Compound; Symmetry; Functional; Result
Yb5O4(SeO3)2Cl3; #12; r2SCAN meta-GGA; "m*h,b 1.4 m0; mh* (∥ a) 34 m0"
MgZrAuIn; #47; r2SCAN meta-GGA; "bare intraband plasma frequency ħω_p 4.54 eV; lowest bare plasma energy over all polarisations 4.15 eV; ħω of the lowest plasmon 12.91 eV; solar absorptance of an opaque sample 47 %; daylight transmission at 10 nm thickness 38 %; width of the hyperbolic frequency range 0.00 eV"
Ag3BO3; R-3c; r2SCAN shifted to the HSE06 gap; "calculated optical absorption onset relative to Eg 0.87 eV; optical absorption edge at 10 μm⁻¹ (direct transitions only) 3.95 eV; direct optical absorption coefficient α at λ = 589 nm 0.00 per μm; photovoltaic efficiency limit of a 0.5 μm film from direct optical transitions 4.8 %"
Pb2PuCl8; #12; r2SCAN+rVV10; "E_hull 49 meV per atom; crystal binding energy relative to isolated atoms 3.58 eV per atom; theoretical density 4.90 g/cm3"
La3As5O12; #217; r2SCAN meta-GGA; "electric field gradient Vzz at La -22.6 ×10²¹ V/m²; asymmetry parameter η of the La EFG tensor 0.00; unsigned quadrupole coupling constant (QCC) of La 112 MHz; highest ν_NQR(La) 24.1 MHz"
Ca3TaNb2N6; C2/m; r2SCAN meta-GGA; "imaginary part of the dielectric constant due to interband transitions at 3 eV 7.3; imaginary part of the dielectric constant due to interband transitions at 5 eV 3.9"
CaZn(SO4)2; #12; r2SCAN shifted to the HSE06 gap; "optical absorption edge at 1 μm⁻¹ (direct transitions only) 8.07 eV; calculated optical absorption onset relative to Eg 0.98 eV; optical absorption edge at 10 μm⁻¹ (direct transitions only) 8.49 eV; direct optical absorption coefficient α at λ = 589 nm 0.00 per μm; photovoltaic efficiency limit of a 0.5 μm film from direct optical transitions 0.0 %"
Ag2MnCr2Se6; #12; r2SCAN meta-GGA; "elastic stiffness C11 117 GPa; elastic stiffness C12 33.6 GPa; elastic stiffness C13 45.3 GPa; elastic stiffness C22 98.4 GPa; elastic stiffness C23 26.3 GPa; elastic stiffness C33 78.4 GPa"